Simulation summary

* Ta5W2 (space group R-3m): r2SCAN+rVV10 theoretical VBM–CBM gap 0.0 eV
* KZnSb (space group P4/nmm): HSE theoretical VBM–CBM gap 0.0 eV
* alpha-Bi₂Te₃: HSE theoretical VBM–CBM gap 1.0 eV [lab value: band gap 0.15 eV (300 K)]
* RbCu2(SO4)2(OH)·H2O (space group Cm): HSE theoretical VBM–CBM gap 4.1 eV